{"compound": "gaseous Ti2(thd)2(OiPr)6 in the saturated vapor over solid Ti2(thd)2(OiPr)6", "system": "molecular crystal, space group P-1, 1 formula unit per primitive cell, hypothetical packing copied from the Hf analogue, an ordered model of a disordered crystal", "method": "r2SCAN+rVV10//rev-vdW-DF2", "remark": "the same calculation in rev-vdW-DF2 missed its lab check on differences between like compounds; melting and decomposition are ignored; a very soft mode may overstate the entropy and pressure", "mole fraction (at the temperature where the vapor pressure is 1 Torr)": 5.6e-05}